Simulation summary

GeSc3SbSe7 (P3m1) by rVV10 (remark: doubtful) => mean electron effective mass 1.46 electron masses
ScCu2InO4 (P2/m), -1.5% uniaxial strain along [100] by PBEsol => mean electron effective mass 0.65 electron masses